amorphous Al₂O₃ bearing 7.2 fluorine atoms per square nanometer, surface F atom (bonded to Al; accepting an H bond from F; 0.4 Å above the adsorbate-free surface's top heavy atom) beside intact adsorbed HF, coverage 0.90 per nm² / HSE06 ΔSCF on r²SCAN+rVV10 geometries (remark: its lab check passed, but had no case like this; one small patch, and a learned potential made the glass; the surface is metastable, as it has a lower form; at best metastable, as a reacted form is lower; a bond of the surface opens) / F 1s XPS binding energy referred to the vacuum level of the surface before adsorption and calibrated to a single measured peak 692.59 eV
zinc-blende GaAs (F-43m), interstitial K, with the pure elements as reservoirs / r²SCAN with HSE06 band edges (remark: a lower state may be missing; not checked against measurements) / midgap formation energy 2.45 eV / energetically most favorable charge state, Fermi level halfway between VBM and CBM 1 e
α-quartz SiO₂, zirconium-carbon pair (ZrSi–CSi), charge 0 / DFT-r2SCAN / Bader charge of one Si atom 3.2 Å from the defect center 3.23 e / Bader charge of one Si atom 3.5 Å from the defect center 3.22 e / mean Bader charge on 2 Si atoms at 3.8 Å from the defect centre 3.23 e / Bader charge of one O atom 4.1 Å from the defect center -1.61 e / Bader charge of one Si atom 4.1 Å from the defect center 3.22 e / Bader charge of one Si atom 4.7 Å from the defect center 3.22 e
L12 Pt₃Ga, r2SCAN structure / r²SCAN with spin–orbit coupling + Boltzmann transport with a constant mean free path (remark: not checked against measurements; the lattice has imaginary phonons at 295 K in one or more functionals) / three-axis-averaged transverse orbital Δρ/ρ(0) at Bℓ = 100 T nm (ℓ the mean free path) 0.55 % / three-axis-averaged transverse orbital Δρ/ρ(0) at Bℓ = 1000 T nm (ℓ the mean free path) 24 % / ordinary (orbital) longitudinal magnetoresistance averaged over three axes at a field–mean-free-path product of 100 T nm 0.36 % / ordinary (orbital) longitudinal magnetoresistance averaged over three axes at a field–mean-free-path product of 1000 T nm 16 %
gas-phase electron-impact dissociative ionization e + MoO₂Cl(OH) → MoO₂(OH)⁺ + Cl + 2e / B2GP-PLYP-D3(BJ)//ωB97X-D3(BJ) (remark: not checked against measurements) / thermochemical reaction threshold ΔE(0 K) 13.11 eV
GaN (P63mc), interstitial Ni at the threading screw (c-type) dislocation, Burgers vector [0001], line along [0001], lowest core structure found, one defect per 10.4 Å of line / DFT-r2SCAN / distance between Ni and its closest neighboring atom at the core, charge +1 1.77 Å / Loewdin partial charge of the nickel atom at the dislocation core, for overall defect charge +1 0.86 e / Hirshfeld μ(Ni), core site, charge state +1 0.46 Bohr magnetons / distance r from the core center, most stable site, charge state +1 0.2 Å / percentage excess in Voronoi volume, in the pristine core, at its preferred site in charge state +1 0.2 %
cubic Al₃Zr, r2SCAN structure / LAK / Sharvin conductance per unit area through the (001) plane 0.767 ×10¹⁵ S/m² / Sharvin conductance per unit area through the (110) plane 0.764 ×10¹⁵ S/m² / Sharvin conductance per unit area through the (111) plane 0.756 ×10¹⁵ S/m²
gas-phase proton-transfer reaction BCl₃ + (CH₃)₂NNH₂ → BCl₂NHN(CH₃)₂ + HCl / r²SCAN-D4//ωB97X-D3(BJ) / ΔrH(298 K) -54.3 kJ/mol
amorphous HfO₂ sandwiched between TiN(001) electrodes with 5.2 additional O atoms/nm², N atom (bonded to 1 Si at 1.74 Å and 3 Ti at 2.03 to 2.11 Å; bonded to the added Si; in the electrode's outer plane) at Si on Ti's site (0.9 Å outside the electrode's outer plane) in a stack / LAK ΔSCF on r²SCAN geometries (remark: atoms' shifts narrowly missed their lab check; one small model of the interface; the stack has a lower, rebuilt form; includes a wider rearrangement of the stack; atoms move off their sites) / N 1s core-electron binding energy (CEBE) from the Fermi level, with one-line calibration to experiment 396.12 eV / N 1s core-level shift (CLS) referenced to the mean binding energy within the electrode in the absence of the defect -1.12 eV
a-InGaZnO₄, O atom (bonded to 2 In, 1 Ga and 1 Zn; 2.99 Å from the defect) at an O vacancy holding two H (charge +2; as one H on metal and a hydroxyl; the missing O was bonded to 3 In and 1 Zn; nearest metals Zn at 1.7 Å, In at 2.2 Å, In at 2.3 Å, In at 2.5 Å and Zn at 3.0 Å) / HSE06 on r²SCAN geometries (remark: such values missed their lab check; a learned potential made the glass) / oxygen-17 quadrupolar coupling C_Q 3.09 MHz
formation of RhH(CH₂CHCH₂)(OH)(CO) from Rh(CH₂CHCH₂)(CO) and H₂O by gas-phase oxidative addition / ωB97M-V//ωB97X-D3(BJ) (remark: this method missed its lab check on activation energies) / Δ‡H at 298 K (singlet PES, referenced to separated reactants) 48.3 kJ/mol
amorphous Si3N4 with 4.3 NH2 and 4.3 NH per nm², dicarbonyl(cyclopentadienyl)cobalt adsorbed, 1.16 nm² cell / rev-vdW-DF2//r²SCAN+rVV10 (remark: not checked against measurements; one patch of a glass that a learned potential made; the slab has a lower form) / molecular adsorption energy, E(surface + molecule) − E(surface) − E(molecule) -0.64 eV
Al_6 on TiN(111) whose next N layer is fully replaced by O, lowest form found, unreacted with the surface / RPBE (remark: the same calculation in r2SCAN+rVV10 missed its lab check; a larger cell may hold a lower, longer shape; an idealized termination) / energy per atom to break the cluster up completely into isolated adatoms on the surface -0.16 eV / E_(N−1) + E1 − EN (adsorbed clusters and isolated adatom) -0.32 eV / per-atom energy with the bulk metal as zero 0.32 eV / cluster binding energy per atom with respect to atoms in vacuum (> 0 if bound) 2.84 eV / dissociation energy into adsorbed 4-atom and 2-atom clusters -0.56 eV / dissociation energy into adsorbed 3-atom and 3-atom clusters -0.07 eV
a single Ir adatom at a B step (with a triangular microfacet), with Ag in every second site of its edge, of Ir(111) / r²SCAN+rVV10 (remark: this method missed its lab check on barriers; the adatom is metastable, as it's lower once it enters or rearranges the surface; the added element's arrangement is assumed) / terrace hopping barrier, upper terrace 0.501 eV / activation energy for adatom hopping along the foot of the step 0.664 eV / barrier for adatom descent by rolling over the step edge, from the upper-edge site 1.664 eV / Schwoebel barrier for hopping over the step edge (descent saddle less terrace saddle) 0.879 eV / Ea for step descent by exchange (initial state at the upper step edge) 0.495 eV / Ehrlich-Schwoebel (ES) barrier, exchange mechanism, as descent saddle minus terrace saddle -0.290 eV
the reaction BF* + H* → HF* + B* on Ru(0001) / RPBE//rev-vdW-DF2 (remark: not checked against measurements) / reaction energy at infinite separation of the adsorbed species 2.08 eV
amorphous indium gallium zinc oxide with an atomic ratio of In:Ga:Zn = 1:3:2, Ga atom (neighbours O at 1.83, 1.85, 1.95 and 1.96 Å; nearest metal Zn at 2.91 Å; 7.13 Å from the defect) at an O vacancy holding one H (charge 0; as H on metal; the missing O was bonded to 2 Ga and 1 Zn; nearest metals Ga at 1.9 Å, Zn at 1.9 Å, Ga at 2.5 Å, Ga at 3.2 Å and In at 3.4 Å) / HSE06 on r²SCAN geometries (remark: not checked against measurements; a learned potential made the glass; this method's Ga and In couplings were 30 to 70% too small in two measured radicals; the isotropic part lacks core polarization; this form is never the stable one in HSE06) / A_iso(⁶⁹Ga) 40.2 MHz / principal hyperfine parameter Aii(⁶⁹Ga), smallest by absolute value 38.7 MHz / intermediate-magnitude principal value of the ⁶⁹Ga hyperfine tensor 38.9 MHz / ⁶⁹Ga hyperfine principal value (largest in magnitude) 43.0 MHz